Computed values

Formula & Case & Method & Remark & Result \\
\hline
the reaction HCOOH* → HCO* + OH* on Ru(10-15) precovered with 1.8 PhEt per nm² & 1.69 nm² cell, PhEt: ethylbenzene & RPBE//rev-vdW-DF2 & - & reverse Ea relative to isolated adsorbed products 1.39 eV \\
cleavage of NH3* into NH2* and H* on CsCl-structured RuSi(110) with Ru/Si termination and 6.2 preadsorbed N per nm² & slab area 0.97 × 10⁻¹⁴ cm² per cell & rev-vdW-DF2 & this method missed its lab check on clean surfaces' barriers; the surface itself rearranges; an adsorbed state may be short-lived & reverse Ea relative to isolated adsorbed products 0.80 eV \\
loss of one H atom from adsorbed CH3CH2I to the Rh(111) surface, leaving CH2CH2I* and H*, at a CO precoverage of 9.9 per nm² & slab area 1.01 × 10⁻¹⁴ cm² per cell & RPBE//rev-vdW-DF2 & - & reverse Ea relative to isolated adsorbed products 0.44 eV; transition-state level on the energy profile, with the gas-phase reactant as zero 2.74 eV; transition-state energy relative to that on the clean surface, both referenced to the gas phase 2.80 eV \\
step CH3OH* + Cl* → CH3O* + HCl* on Mo(110) with a preadsorbed Cl coverage of 8.9 nm⁻² & slab area 1.12 × 10⁻¹⁴ cm² per cell & rev-vdW-DF2 & this method missed its lab check on clean surfaces' barriers; the layer rearranges into a higher form than its reference, and a lower one may exist; the saddle has no imaginary mode on a rigid slab & reverse Ea relative to isolated adsorbed products 0.80 eV \\
the reaction HCHO* → CH2* + O* on Ir(111) precovered with 7.8 Cl per nm² & 1.03 nm² cell & RPBE//rev-vdW-DF2 & the layer rearranges into a higher form than its reference, and a lower one may exist; the barrier may be too high, as the path starts above the reactants' lowest state; the search may have missed a lower arrangement of the layer; a lower path, on which other bonds change too, may exist & reverse Ea relative to isolated adsorbed products 1.48 eV \\
SiH2Cl2* dissociation to SiH2Cl* + Cl* on the (10-12) face of Si-terminated NbSi2 carrying 7.8 CH3O per nm² & slab area 1.53 × 10⁻¹⁴ cm² per cell & r2SCAN+rVV10//rev-vdW-DF2 & the same calculation in rev-vdW-DF2 missed its lab check on clean surfaces' barriers; the surface itself rearranges; the layer rearranges into a higher form than its reference, and a lower one may exist; only an estimate, as no saddle converged; further bonds break past the saddle & reverse Ea relative to isolated adsorbed products 1.30 eV; transition-state level on the energy profile, with the gas-phase reactant as zero 1.36 eV \\
the reaction SiH3Cl* → SiH2Cl* + H* on Si-terminated CoSi2(111) precovered with 5.4 Co per nm² & 1.12 nm² cell & optB88-vdW//rev-vdW-DF2 & the same calculation in rev-vdW-DF2 missed its lab check on clean surfaces' barriers; DFT didn't follow the whole path; the top lies below the separated reactants or products & reverse Ea relative to isolated adsorbed products 0.16 eV; transition-state level on the energy profile, with the gas-phase reactant as zero -2.21 eV \\
decomposition of surface-bound SiHCl3 to surface-bound SiHCl2 and Cl on Si-terminated Mo3Si(110) bearing an Cl precoverage of 8.9 per nm² & slab area 1.35 × 10⁻¹⁴ cm² per cell & optB88-vdW//rev-vdW-DF2 & the same calculation in rev-vdW-DF2 missed its lab check on clean surfaces' barriers; the layer rearranges into a higher form than its reference, and a lower one may exist; the saddle has no imaginary mode on a rigid slab; the surface itself rearranges; DFT didn't follow the whole path; the saddle is mainly another motion than the bond's breaking & reverse Ea relative to isolated adsorbed products 1.15 eV \\